{"compound": "gas-phase reaction V(NtBu)(OiPr)3 → V(NtBu)(OiPr)2 + OiPr", "method": "PBE0-D3(BJ)", "remark": "not checked against measurements", "BDE at 298 K [kJ mol⁻¹]": 340.7, "entropy of reaction at 298 K and 1 bar [J/(mol K)]": 212}
{"compound": "gas-phase reaction AlMe2(acac) → AlMe2 + acac", "system": "acac: acetylacetonato", "method": "ωB97M-V//PBE0-D3(BJ)", "remark": "not checked against measurements", "BDE at 298 K [kJ mol⁻¹]": 582.3, "reaction Gibbs free energy at 298 K and 1 bar [kJ mol⁻¹]": 519, "reaction Gibbs free energy at 500 K and 1 bar [kJ mol⁻¹]": 475, "reaction Gibbs free energy at 700 K and 1 bar [kJ mol⁻¹]": 432}
{"compound": "the gas-phase reaction GaCl2(NEt2) → GaCl(NEt2) + Cl", "method": "PBE0-D3(BJ)", "remark": "not checked against measurements", "BDE at 298 K [kJ mol⁻¹]": 416.6, "entropy of reaction at 298 K and 1 bar [J/(mol K)]": 144}
{"compound": "gas-phase reaction AlEt3(NCMe) → AlEt3 + MeCN", "system": "NCMe: acetonitrile", "method": "r²SCAN-D4//PBE0-D3(BJ)", "remark": "this method missed its lab check", "BDE at 298 K [kJ mol⁻¹]": 80.0}
{"compound": "gas-phase reaction Sn(dmp)2 → Sn(dmp) + dmp", "system": "dmp: 3-dimethylaminopropyl", "method": "ωB97M-V//PBE0-D3(BJ)", "remark": "not checked against measurements", "BDE at 298 K [kJ mol⁻¹]": 268.4, "reaction Gibbs free energy at 298 K and 1 bar [kJ mol⁻¹]": 201, "reaction Gibbs free energy at 500 K and 1 bar [kJ mol⁻¹]": 154, "reaction Gibbs free energy at 700 K and 1 bar [kJ mol⁻¹]": 107}
{"compound": "gas-phase reaction SeH(OH) → SeH + OH", "method": "ωB97M(2)//PBE0-D3(BJ)", "remark": "not checked against measurements", "BDE at 298 K [kJ mol⁻¹]": 261.6}
{"compound": "gas-phase reaction Rh(MeCp)(chd) → Rh(MeCp) + chd", "system": "chd: 1,3-cyclohexadiene", "method": "CCSD(T)//PBE0-D3(BJ)", "remark": "not checked against measurements", "BDE at 298 K [kJ mol⁻¹]": 363.9}
{"compound": "gas-phase reaction TaF4I → TaF4 + I", "method": "CCSD(T)//PBE0-D3(BJ)", "BDE at 298 K [kJ mol⁻¹]": 265.1}
{"compound": "the gas-phase reaction CoMe(CO)4 → CoMe(CO)3 + CO", "method": "ωB97M-V//PBE0-D3(BJ)", "remark": "this method missed its lab check; a ground state's spin is unsure", "BDE at 298 K [kJ mol⁻¹]": 106.3, "reaction Gibbs free energy at 298 K and 1 bar [kJ mol⁻¹]": 54, "reaction Gibbs free energy at 500 K and 1 bar [kJ mol⁻¹]": 19, "reaction Gibbs free energy at 700 K and 1 bar [kJ mol⁻¹]": -15}
{"compound": "gas-phase reaction GaCl3(PH3) → GaCl3 + PH3", "method": "ωB97M(2)//PBE0-D3(BJ)", "remark": "this method missed its lab check", "BDE at 298 K [kJ mol⁻¹]": 65.5}
{"compound": "gas-phase reaction MoOCl4 → MoOCl3 + Cl", "method": "r²SCAN-D4//PBE0-D3(BJ)", "BDE at 298 K [kJ mol⁻¹]": 229.9}
{"compound": "the gas-phase reaction Ti(OMe)3(OEt) → Ti(OMe)2(OEt) + OMe", "method": "r²SCAN-D4//PBE0-D3(BJ)", "remark": "not checked against measurements", "BDE at 298 K [kJ mol⁻¹]": 393.1}
{"compound": "gas-phase reaction Co(MeCp)(C4H6) → Co(C4H6) + MeCp", "system": "C4H6: butadiene", "method": "r²SCAN-D4//PBE0-D3(BJ)", "remark": "not checked against measurements; a ground state's spin is unsure", "BDE at 298 K [kJ mol⁻¹]": 408.1}
{"compound": "the gas-phase reaction InMe2(NH2) → InMe(NH2) + Me", "method": "ωB97M-V//PBE0-D3(BJ)", "remark": "not checked against measurements", "BDE at 298 K [kJ mol⁻¹]": 272.8, "reaction Gibbs free energy at 298 K and 1 bar [kJ mol⁻¹]": 226, "reaction Gibbs free energy at 500 K and 1 bar [kJ mol⁻¹]": 191, "reaction Gibbs free energy at 700 K and 1 bar [kJ mol⁻¹]": 157}
{"compound": "gas-phase reaction Ru(CO)4(NH3) → Ru(CO)3(NH3) + CO", "method": "PBE0-D3(BJ)", "remark": "this method missed its lab check", "BDE at 298 K [kJ mol⁻¹]": 123.9, "entropy of reaction at 298 K and 1 bar [J/(mol K)]": 162}
{"compound": "gas-phase reaction YCp2H → YCp2 + H", "method": "ωB97M(2)//PBE0-D3(BJ)", "remark": "not checked against measurements", "BDE at 298 K [kJ mol⁻¹]": 307.2}
{"compound": "gas-phase reaction ZrCl(OMe)3 → ZrCl(OMe)2 + OMe", "method": "ωB97M(2)//PBE0-D3(BJ)", "remark": "not checked against measurements", "BDE at 298 K [kJ mol⁻¹]": 474.5}
{"compound": "the gas-phase reaction MoOBr3 → MoBr3 + O", "method": "ωB97M(2)//PBE0-D3(BJ)", "remark": "not checked against measurements", "BDE at 298 K [kJ mol⁻¹]": 619.0}
{"compound": "gas-phase reaction ZnMe(OMe) → Zn(OMe) + Me", "method": "PBE0-D3(BJ)", "remark": "the same calculation in ωB97M-V missed its lab check", "BDE at 298 K [kJ mol⁻¹]": 304.3, "entropy of reaction at 298 K and 1 bar [J/(mol K)]": 144}
{"compound": "the gas-phase reaction Rh(Me-amd)(cod) → Rh(cod) + Me-amd", "system": "Me-amd: N,N'-dimethylacetamidinato, cod: 1,5-cyclooctadiene", "method": "PBE0-D3(BJ)", "remark": "not checked against measurements", "BDE at 298 K [kJ mol⁻¹]": 362.4, "entropy of reaction at 298 K and 1 bar [J/(mol K)]": 204}
{"compound": "gas-phase reaction AlH3 → AlH2 + H", "method": "PBE0-D3(BJ)", "remark": "not checked against measurements", "BDE at 298 K [kJ mol⁻¹]": 333.3, "entropy of reaction at 298 K and 1 bar [J/(mol K)]": 121}
{"compound": "gas-phase reaction Bi(OH)3 → Bi(OH)2 + OH", "method": "r²SCAN-D4//PBE0-D3(BJ)", "remark": "not checked against measurements", "BDE at 298 K [kJ mol⁻¹]": 327.0}
{"compound": "gas-phase reaction ReO3Cl → ReO3 + Cl", "method": "ωB97M(2)//PBE0-D3(BJ)", "BDE at 298 K [kJ mol⁻¹]": 409.0}
{"compound": "gas-phase reaction MnCp(C2Me2)(CO)2 → MnCp(CO)2 + butyne", "system": "C2Me2: 2-butyne, butyne: 2-butyne", "method": "ωB97M-V//PBE0-D3(BJ)", "remark": "this method missed its lab check; unsure, as CCSD(T) disagrees; a ground state's spin is unsure", "BDE at 298 K [kJ mol⁻¹]": 108.1, "reaction Gibbs free energy at 298 K and 1 bar [kJ mol⁻¹]": 48, "reaction Gibbs free energy at 500 K and 1 bar [kJ mol⁻¹]": 7, "reaction Gibbs free energy at 700 K and 1 bar [kJ mol⁻¹]": -32}